Simulation summary

InLiSb (F4̄3m, #216) by DFT-r2SCAN => crystal density 4.69 g/cc, ΔE vs. competing phases 212 meV per atom, cohesive energy 2.40 eV per atom, DOS(E_F) 0.99 per eV per atom
CaNNbO₂ (Cc, #9) by r2SCAN+rVV10 => crystal density 4.76 g/cc, ΔE vs. competing phases 12 meV per atom, cohesive energy 6.49 eV per atom
AsRaS₃ (P2₁/c, #14) by r2SCAN+rVV10 => crystal density 4.65 g/cc, ΔE vs. competing phases 1 meV per atom, cohesive energy 3.94 eV per atom
Ca2ScS3 (P-3m1) by DFT-r2SCAN => crystal density 2.93 g/cc, ΔE vs. competing phases 42 meV per atom, cohesive energy 5.15 eV per atom, DOS(E_F) 0.28 per eV per atom